Simulation summary

Task: estimate the transition-state theory on r2SCAN+rVV10 result for the reaction [C2H3O2]* + HfCp(OMe)3 → OMe* + [C2H3O2]Hf(C5H5)(OMe)2 (HfCp(OMe)3 = (cyclopentadienyl)trimethoxohafnium) at a full inhibitor layer of acetic acid (bound by AcOH + OH* → C2H3O2* + H2O; 3.4 per nm²), less one molecule per cell, on amorphous SiO$_{2}$ with 4.1×10¹⁴ OH/cm² (cell footprint 1.45 nm², gas pressure set to 10 Pa) (remark: not checked against measurements; one patch of a glass that a learned potential made; the slab has a lower form; with estimated vibrations).
Answer: log10(net TOF / s⁻¹) at 150 °C, without competing reactions -5.0, log10(net TOF / s⁻¹) at 250 °C, without competing reactions -5.0 and log10(net TOF / s⁻¹) at 350 °C, without competing reactions -5.0

Task: estimate the transition-state theory on r2SCAN+rVV10 result for the reaction [C4H10O3P]H* + Ru(EtCp)(dmpd) → [C4H10O3P]Ru(EtCp)* + Hdmpd (Ru(EtCp)(dmpd) = (2,4-dimethylpentadienyl)(ethylcyclopentadienyl)ruthenium) at a full inhibitor layer of butylphosphonic acid (bound by BuPO3H2 → PC4H10O3* + ½ H2; 5.7 per nm²) on clean Ru(0001) (cell footprint 1.57 nm², gas pressure set to 10 Pa) (remark: not checked against measurements; from a constrained structure, not a true saddle; the final products' energy is unknown; the reference layer relaxed to a lower form; with estimated vibrations).
Answer: log10(net TOF / s⁻¹) at 150 °C, without competing reactions -79.0, log10(net TOF / s⁻¹) at 250 °C, without competing reactions -64.1 and log10(net TOF / s⁻¹) at 350 °C, without competing reactions -54.0

Q: What does transition-state theory on optB88-vdW//r2SCAN+rVV10 give for the reaction O-H* + MoOF4 → O-MoOF3* + HF on β-Si$_{3}$N$_{4}$(0001) slab carrying 6.0 OH and 6.0 NH surface groups per nm² (cell footprint 1.50 nm², gas pressure set to 10 Pa) (remark: r2SCAN+rVV10 missed its lab check on sticking probabilities; from a constrained structure, not a true saddle; includes a surface proton's move; the slab has a lower form; with estimated vibrations)?
A: The log10(net TOF / s⁻¹) at 150 °C, without competing reactions is -0.7, the log10(net TOF / s⁻¹) at 250 °C, without competing reactions is -0.4, the log10(net TOF / s⁻¹) at 350 °C, without competing reactions is -0.3 and the log10(net TOF / s⁻¹) at 450 °C, without competing reactions is -0.2.

Task: estimate the transition-state theory on optB88-vdW//r2SCAN+rVV10 result for the reaction MoF6 → MoF6* (between the inhibitors) at a full inhibitor layer of butanal (bound by butanal → C4H7O* + ½ H2; 5.6 per nm²) on bare TiN(100) surface (cell footprint 1.78 nm², gas pressure set to 10 Pa) (remark: not checked against measurements; from a constrained structure, not a true saddle; the adsorbed precursor is ionized, so this holds only at about one per cell; the top may be a constrained point on the way into the layer; with estimated vibrations).
Answer: log10(net TOF / s⁻¹) at 250 °C, without competing reactions 4.1, log10(net TOF / s⁻¹) at 400 °C, without competing reactions 4.0 and log10(net TOF / s⁻¹) at 550 °C, without competing reactions 3.4

Task: estimate the transition-state theory on rev-vdW-DF2//r2SCAN+rVV10 result for the reaction Mo(PhEt)2 → C16H19Mo* + H* (by C-H scission; Mo(PhEt)2 = bis(ethylbenzene)molybdenum) at a full inhibitor layer of ethanol (bound by EtOH → C2H5O* + ½ H2; 6.7 per nm²) on clean W(110) (cell footprint 1.48 nm², gas pressure set to 10 Pa) (remark: not checked against measurements; an unconfirmed saddle; assumes that the H is carried off; with estimated vibrations).
Answer: log10(net TOF / s⁻¹) at 150 °C, without competing reactions -23.0, log10(net TOF / s⁻¹) at 250 °C, without competing reactions -19.2 and log10(net TOF / s⁻¹) at 350 °C, without competing reactions -16.6

Task: estimate the transition-state theory on rev-vdW-DF2//r2SCAN+rVV10 result for the reaction O-[C2H6ClSi]* + MoCl5 → O-MoCl4* + [C2H6ClSi]Cl at a full inhibitor layer of dichlorodimethylsilane (bound by SiMe2Cl2 + H* → SiC2H6Cl* + HCl; 3.6 per nm²) on amorphous Al$_{2}$O$_{3}$ with 7.2×10¹⁴ OH/cm² (cell footprint 1.11 nm², gas pressure set to 10 Pa) (remark: not checked against measurements; from a constrained structure, not a true saddle; one patch of a glass that a learned potential made; the final products' energy is unknown; the slab has a lower form; with estimated vibrations).
Answer: log10(net TOF / s⁻¹) at 250 °C, without competing reactions -31.3, log10(net TOF / s⁻¹) at 400 °C, without competing reactions -24.8 and log10(net TOF / s⁻¹) at 550 °C, without competing reactions -20.7

Q: What does transition-state theory on HSE06-D3(BJ)//r2SCAN+rVV10 give for the reaction [C4H10O3P]H* + HfI4 → [C4H10O3P]HfI3* + HI at a full inhibitor layer of butylphosphonic acid (bound by BuPO3H2 + OH* → PC4H10O3* + H2O; 3.3 per nm²) on amorphous HfO$_{2}$ with 6.7×10¹⁴ OH/cm² (cell footprint 1.19 nm², gas pressure set to 10 Pa) (remark: not checked against measurements; from a constrained structure, not a true saddle; one patch of a glass that a learned potential made; the top may be a constrained point on the way into the layer; with estimated vibrations)?
A: The log10(net TOF / s⁻¹) at 150 °C, without competing reactions is 3.9, the log10(net TOF / s⁻¹) at 250 °C, without competing reactions is 3.3 and the log10(net TOF / s⁻¹) at 350 °C, without competing reactions is 2.5.

Q: What does transition-state theory on rev-vdW-DF2//r2SCAN+rVV10 give for the reaction RuO4 → RuO3* + O* at a full inhibitor layer of 1-hexyne (bound by BuCCH → C6H9* + ½ H2; 6.1 per nm²), less one molecule per cell, on clean Cu(111) (cell footprint 1.48 nm², gas pressure set to 10 Pa) (remark: not checked against measurements; from a constrained structure, not a true saddle; the product can fall back, so it assumes a further step that takes 1 s; with estimated vibrations)?
A: The log10(net TOF / s⁻¹) at 150 °C, without competing reactions is -4.9, the log10(net TOF / s⁻¹) at 250 °C, without competing reactions is -3.8 and the log10(net TOF / s⁻¹) at 350 °C, without competing reactions is -3.1.